Computed values

- In-Ga-Zn oxide (amorphous, 10:1:1 metal atomic ratio), O atom (bonded to 3 In and 1 Ga; to 2 In and 1 Ga without the defect; 2.82 Å from the defect) at interstitial H (charge -1; as a hydroxyl; nearest metals Ga at 2.4 Å, In at 2.4 Å, Zn at 2.6 Å, In at 2.8 Å and In at 3.1 Å): DFT-r2SCAN (remark: such values missed their lab check; a learned potential made the glass; metals trap two of the electrons, and in HSE06 such forms are almost never as stable as charge +1; includes a lasting rearrangement of the glass) ¹⁷O quadrupole coupling constant (C_Q) 2.70 MHz, quadrupolar asymmetry parameter ηQ 0.70
- InGaZnO4 (amorphous), O atom (bonded to 2 In and 2 Zn; 2.81 Å from the defect) at an O vacancy holding one H (charge -1; as H on metal; the missing O was bonded to 3 In and 1 Ga; nearest metals Ga at 1.5 Å, Zn at 1.9 Å, Ga at 2.2 Å, Zn at 3.2 Å and Ga at 3.3 Å): DFT-r2SCAN (remark: such values missed their lab check; a learned potential made the glass; metals trap two of the electrons, and in HSE06 such forms are almost never as stable as charge +1) ¹⁷O quadrupole coupling constant (C_Q) 3.92 MHz, quadrupolar asymmetry parameter ηQ 0.45
- amorphous indium-zinc oxide (1:2 In:Zn), O atom (bonded to 1 In and 3 Zn at 1.89 to 2.17 Å), quenched, defect-free, sample ID 2: DFT-r2SCAN (remark: such values missed their lab check; a learned potential made the glass) ¹⁷O quadrupole coupling constant (C_Q) -3.65 MHz, quadrupolar asymmetry parameter ηQ 0.52
- In-Ga-Zn oxide (amorphous, 1:3:2 metal atomic ratio), O atom (bonded to 1 In, 2 Ga and 1 Zn; 2.41 Å from the defect) at an O vacancy holding two H (charge 0; as two H on metals; the missing O was bonded to 2 In and 1 Ga; nearest metals In at 1.8 Å, Ga at 1.8 Å, In at 2.3 Å, Ga at 3.1 Å and Ga at 3.2 Å): LAK on r²SCAN geometries (remark: such values missed their lab check; a learned potential made the glass; the sign means little, as η is near 1) ¹⁷O quadrupole coupling constant (C_Q) -3.83 MHz
- amorphous In-Ga oxide (In:Ga = 1:1), O atom (bonded to 2 In and 1 Ga at 1.82 to 2.15 Å) (the lower in coupling of 2 such), defect-free, quenched sample 1: r²SCAN with semicore states (remark: such values missed their lab check; a learned potential made the glass) ¹⁷O quadrupole coupling constant (C_Q) 4.97 MHz
- amorphous Ga-Zn oxide (Ga:Zn = 2:1), O atom (bonded to 2 Ga and 1 Zn; 2.19 Å from the defect) at an O vacancy holding one H (charge -1; as H on metal; the missing O was bonded to 2 Ga and 2 Zn; nearest metals Ga at 1.1 Å, Ga at 1.7 Å, Zn at 2.5 Å, Ga at 3.2 Å and Zn at 3.4 Å): HSE06 on r²SCAN geometries (remark: such values missed their lab check; a learned potential made the glass; metals trap two of the electrons, and in HSE06 such forms are almost never as stable as charge +1; includes a lasting rearrangement of the glass) ¹⁷O quadrupole coupling constant (C_Q) 5.14 MHz
- amorphous In-Ga oxide (In:Ga = 1:2), O atom (bonded to 1 In and 2 Ga; to 2 In and 2 Ga without the defect; 2.65 Å from the defect) at an O vacancy holding one H (charge -1; as H on metal; the missing O was bonded to 4 Ga; nearest metals Ga at 1.7 Å, Ga at 2.0 Å, Ga at 2.2 Å, Ga at 2.2 Å and Ga at 3.3 Å): HSE06 on r²SCAN geometries (remark: such values missed their lab check; a learned potential made the glass; it may ionize in a larger cell; metals trap two of the electrons, and in HSE06 such forms are almost never as stable as charge +1) ¹⁷O quadrupole coupling constant (C_Q) 5.60 MHz
- amorphous indium-zinc oxide (1:1 In:Zn), O atom (bonded to 4 Zn; 3.34 Å from the defect) at an O vacancy (charge 0; the missing O was bonded to 1 In and 3 Zn; nearest metals In at 1.5 Å, Zn at 1.7 Å, Zn at 2.4 Å, Zn at 2.4 Å and In at 3.4 Å): DFT-r2SCAN (remark: such values missed their lab check; a learned potential made the glass) ¹⁷O quadrupole coupling constant (C_Q) 2.63 MHz, quadrupolar asymmetry parameter ηQ 0.07